Computed values

Compound	Space group	Method	Result
trigonal Al₃PAsSb	No. 156	PBE+D3	lowest zone-center optical phonon frequency (negative if imaginary) 54.93 cm-1
orthorhombic Zr₂PbBaO₆	No. 38	GGA-PBE	lowest zone-center optical phonon frequency (negative if imaginary) -33.73 cm-1; average high-frequency dielectric constant 5.409